- amorphous InGaZnO4 of low density (5.24 g/cm³), Zn atom (neighbours O at 1.93, 1.95 and 2.03 Å; H at 1.85 Å; nearest metal In at 2.96 Å; 1.85 Å from the defect) at an O vacancy holding one H (charge +1; as H on metal; the missing O was bonded to 1 In and 2 Zn; nearest metals In at 1.9 Å, Zn at 2.2 Å, Zn at 2.3 Å, Zn at 3.3 Å and In at 4.1 Å): r2SCAN meta-GGA (remark: such values missed their lab check; a learned potential made the glass; includes a lasting rearrangement of the glass) ⁶⁷Zn quadrupolar coupling constant C_Q 30.8 MHz, asymmetry parameter of the nuclear quadrupole interaction 0.48
- amorphous In-Zn oxide (In:Zn = 1:3), Zn atom (bonded to 4 O; 3.23 Å from the defect) at interstitial H (charge -1; as a hydroxyl; nearest metals Zn at 2.3 Å, Zn at 2.4 Å, In at 2.7 Å, Zn at 2.7 Å and Zn at 2.8 Å): HSE06 on r2SCAN geometries (remark: such values missed their lab check; a learned potential made the glass; it may ionize in a larger cell; metals trap two of the electrons, and in HSE06 such forms are almost never as stable as charge +1) ⁶⁷Zn quadrupolar coupling constant C_Q 18.5 MHz